Simulation summary

1. α-cristobalite SiO2(101) surface with 4.9 single silanol groups per nm², band of the bend of CH bonded to two C and Ru (the 8th highest in wavenumber of 8 such; 2 modes per cell) at the reacting site after the step Ru(chd)(CO)3 → Ru(chd)(CO)2* + CO (chd = 1,3-cyclohexadiene), 1.6 nm² cell: rev-vdW-DF2 (remark: such values missed their lab check in r2SCAN+rVV10; the product may have lower forms) intensity-weighted band center in the harmonic approximation 822 cm-1